Crystal & Space group & Functional & ε$_{1}$ at 633 nm & Imaginary part of the dielectric function at 633 nm \\
\hline
CaCuBN & #129 & r²SCAN & -1.2 & 3.5 \\
Ho$_{7}$Rh$_{3}$ & #186 & r²SCAN & -1.7 & 17 \\
mercury & #166 & r²SCAN & 3.3 & 7.3 \\
BaZnGa$_{2}$Sn & #44 & r²SCAN & 0.09 & 23 \\